Calculated properties

formula & space group & case & method & remark & result \\
\hline
Nb & Im-3m & substitutional Mo on the Nb site at the 1/2⟨111⟩ screw dislocation, b = 1/2⟨111⟩, ξ ∥ ⟨111⟩, defect repeated periodically every 8.5 Å along the line & GGA-PBEsol & - & d_NN(Mo) at the dislocation core 2.69 Å; Löwdin charge on Mo at the dislocation core 0.09 e; lowest-energy site to core center distance 8.9 Å; Voronoi excess volume of its most favourable core site before segregation -0.6 % \\
amorphous In-Ga-Zn oxide (In:Ga:Zn = 2:1:2) & - & O atom (bonded to 1 In, 1 Ga and 2 Zn; 3.41 Å from the defect) at an O vacancy with one H 2.3 Å away (charge -1; as H on metal; the missing O was bonded to 2 In and 1 Zn; the metals nearest to the vacant site are In at 1.6 Å, In at 1.8 Å, Zn at 2.3 Å, Zn at 2.8 Å and Zn at 3.3 Å) & HSE06 on r²SCAN geometries & such values missed their lab check; a learned potential made the glass; metals trap two of the electrons, and in HSE06 such forms are almost never as stable as charge +1 & ¹⁷O C_Q -1.75 MHz \\
Si4O5N2/Si(001) interface with a nearby oxygen vacancy & - & distance to interface 1 = 4.7 Å, in a-Si4O5N2, Si coordination number 2 & HSE & one site in one model; the defect moves or rebonds away from this site; its rebonding leaves an atom further out short of a bond; not converged with the cell's size; this method missed its lab check & effective correlation energy U_eff at charge state +1 0.77 eV \\
reaction Si2H6* → 2 SiH3* on Co/Si-terminated CoSi(100) precovered with 4.3 PF3 per nm² & - & lateral cell area: 1.17 nm² & r²SCAN+rVV10//rev-vdW-DF2 & the same calculation in rev-vdW-DF2 missed its lab check on clean surfaces' barriers; the barrier may be too high, as the path starts above the reactants' lowest state; a lower path, on which other bonds change too, may exist; the slab's lower magnetic state isn't used & activation energy (E_a) relative to the adsorbed reactant state 1.64 eV; reverse activation energy relative to the separately adsorbed products 2.80 eV; E_a,app (from the gas-phase reactant) 0.33 eV; E_TS(covered) − E_TS(clean), both relative to the gas phase 2.40 eV \\